Simulation summary

Task: estimate the r²SCAN result for the (10-10) surface of YbAuSb (space group P63mc) (4.0 Å film).
Answer: E_vac − EF 3.90 eV

Task: estimate the r²SCAN result for Sn substituting for As in Ba2As (space group I4/mmm) (1 in 10).
Answer: energy of substitution 1.19 eV

Q: What does HSE give for the (1 0 0) surface of hafnium iridium silicide Hf2IrSi2 (space group No. 127) (d_slab = 9.3 Å) (remark: doubtful)?
A: The density of states N(E) averaged over approximately EF ± 0.2 eV is 0.296 states/eV per atom.

Task: estimate the HSE result for the barium indium arsenide Ba3In2As4 (space group No. 12).
Answer: volume 32.0 Å3/atom

Task: estimate the LDA result for Sc3SeS2 (space group Immm) (remark: doubtful: it includes the strain energy of another functional's geometry).
Answer: E_form -2.07 eV/atom

Q: What does r²SCAN+D3(BJ) give for the (010) surface of Sc2V2O7 (space group C2/m) (4.4 Å film)?
A: The CBM depth below vacuum is 2.69 eV.

Q: What does r²SCAN give for LiLuSeS (space group No. 1)?
A: The hole effective mass (harmonic mean over directions) is 0.700 m_e, the modulus of rigidity (Hill average) is 31.79 GPa, the Young's modulus E in the Hill approximation is 78.64 GPa, the alloy formation enthalpy from the R-3m parent compounds LiLuS2 and LiLuSe2 is 6.397 meV per atom, the isotropic Poisson ratio (VRH) is 0.237 and the aggregate compressional wave velocity VP is 3.970 km/s.

Q: What does AM05 give for substitutional Ge on the Sb site in strontium copper tin antimonide SrCu2SnSb2 (space group No. 164) (site fraction 1/8)?
A: The density of states N(E) averaged over approximately EF ± 0.4 eV is 0.255 states/eV per atom.

Task: estimate the r²SCAN result for the (0 0 1) surface of yttrium silver selenide Y2AgSe (space group No. 63) (d_slab = 4.1 Å).
Answer: E_vac − EF 3.20 eV

Task: estimate the LDA result for the (1 0 0) surface of Ta-Nb-Al compound TaNb2Al9 (space group No. 12) (d_slab = 8.6 Å).
Answer: density of states N(E) averaged over approximately EF ± 0.2 eV 0.809 states/eV per atom

Q: What does r²SCAN give for the (1 0 0) surface of scandium palladium silicide Sc2PdSi2 (space group No. 127) (d_slab = 6.3 Å)?
A: The E_vac − EF is 3.73 eV.

Q: What does AM05 give for the Hf-Ti-Pd compound Hf3TiPd2 (space group No. 99)?
A: The density of states N(E) averaged over approximately EF ± 0.4 eV is 0.728 states/eV per atom.

Task: estimate the PET-OMat-S (machine-learned potential) result for a neutral missing Na atom in sodium aluminum silicide NaAlSi (space group No. 129) (24-atom cell, chemical potentials of the pure elements).
Answer: defect formation energy 1.03 eV

Q: What does r²SCAN give for the sodium ruthenium oxide NaRuO3 (space group No. 12)?
A: The average distance between Na and its 6 nearest neighbours is 2.329 Å.

Task: estimate the r²SCAN-L result for Ca4N2BrI (space group No. 166).
Answer: theoretical band gap 2.58 eV

Task: estimate the r²SCAN result for substitutional Sn on the Au site in Ni-Au-In compound Ni4AuIn (space group No. 216) (site fraction 1/4) (remark: not the ground state; doubtful).
Answer: unit-cell edge length a 6.812 Å, average nearest-neighbor distance at the 16-coordinate dopant site 2.863 Å and change in average atomic volume 1.371 %